First-principles data

HSE06 gives Cl-decorated O vacancy near the interface of amorphous HfO2 on amorphous In2O3 (in the amorphous In2O3, 2.4 Å away from interface 1) (remark: one site in one model) a total spin magnetization in charge state +3 of 0.00 μ_B, a d(Cl–O), shortest bond of the Cl atom, q = +3 of 1.63 Å and a net atomic charge on the Cl atom from IAO population analysis, charge state +3 of 0.45 e.
HSE06 gives a C vacancy near the interface of SiO2 on 4H-SiC(11-20) (in 4H-SiC, 6.8 Å from interface 2, site coordinated by 4 Si) (remark: one site in one model) a total spin magnetization in charge state -1 of 1 μ_B, a shortest Si-Si distance across the vacancy in charge state -1 of 2.53 Å and a max. Hirshfeld spin per atom (Si, q = -1) of 0.21 μ_B.